Computed values

| Crystal | Symmetry | System | Method | Result |
|---|---|---|---|---|
| Al2CaZn | R-3m | - | DFT-r2SCAN | basal-plane ρλ 15.57 10⁻¹⁶ Ω m²; ρ0λ along c 16.20 10⁻¹⁶ Ω m² |
| AlIr2Mn | Fm-3m | lattice fixed to that of MnCo2Al | vdW-DF2 | net magnetic moment μ 1.00 μB/atom |